alpha-Bi$_{2}$SeO$_{5}$, (100)-plane biaxial strain: -4.5% / PET-OMat-S+D3(BJ) (machine-learned potential) / ΔE vs. the undeformed cell 25.05 meV/atom / avg. in-plane stress (+ = tension) -5.649 GPa
trigonal RuCo$_{5}$ (P-3m1), (0001) in-plane biaxial strain of -3.6%, no out-of-plane cell relaxation / PBE (remark: doubtful) / ΔE vs. the undeformed cell 55.60 meV/atom
monoclinic Zn$_{6}$MoWN$_{8}$ (Pm), (010)-plane biaxial strain: +1.5% / r2SCAN (remark: doubtful) / ΔE vs. the undeformed cell 4.442 meV/atom
orthorhombic MgGeN$_{2}$, (001)-plane biaxial strain: +0.75% / PBEsol / ΔE vs. the undeformed cell 1.273 meV/atom / avg. in-plane stress (+ = tension) 2.432 GPa
monoclinic MgZn$_{4}$O$_{5}$ (C2/m), uniaxially strained by +2.25% along [001] / PET-OMAD-S (machine-learned potential) / ΔE vs. the undeformed cell 3.673 meV/atom / uniaxial normal stress (compression negative) 5.458 GPa
Hf3CN2 (C2/m), -3% biaxial strain in the (001) plane / PET-MAD-S 1.6 (machine-learned potential) / ΔE vs. the undeformed cell 39.12 meV/atom / avg. in-plane stress (+ = tension) -18.75 GPa
In3Al4P5As2 (Cm), +3.6% shear strain between [001] and [010] / PBE / ΔE vs. the undeformed cell 4.398 meV/atom / τ$_{shear}$ 1.645 GPa
Nb3V3As2 (R32), +1.6% uniaxial strain along [11-20] / PBE / ΔE vs. the undeformed cell 2.478 meV/atom / uniaxial normal stress (compression negative) 3.330 GPa
orthorhombic TiWAl (Fmm2), -2.4% strain along [010], no Poisson relaxation / PET-MAD-S 1.6 (machine-learned potential) / ΔE vs. the undeformed cell 8.740 meV/atom / uniaxial normal stress (compression negative) -7.427 GPa
tetragonal Sc$_{2}$Ru$_{3}$Ni$_{3}$C$_{2}$ (P-4m2), (001)-plane biaxial strain: -2% / MACE-MPA-0 (machine-learned potential) / ΔE vs. the undeformed cell 12.33 meV/atom / avg. in-plane stress (+ = tension) -8.257 GPa
rhombohedral Bi$_{2}$FeAlO$_{6}$ (R-3), (0001) in-plane biaxial strain of +2%, no out-of-plane cell relaxation / SevenNet-l3i5 (machine-learned potential) / ΔE vs. the undeformed cell 8.530 meV/atom / avg. in-plane stress (+ = tension) 5.551 GPa
Ga2Al2GeO8 (Cm), +2% uniaxial strain along [001] / PBEsol / ΔE vs. the undeformed cell 3.014 meV/atom / uniaxial normal stress (compression negative) 4.803 GPa